First-principles data

Within PET-MAD-S 1.6 (machine-learned potential), Hf6IrPt in Pm-3 is found to have a Hf3Pt–Hf3Ir mixing energy (Pm-3n endmembers as reference) of -1.054 meV per atom.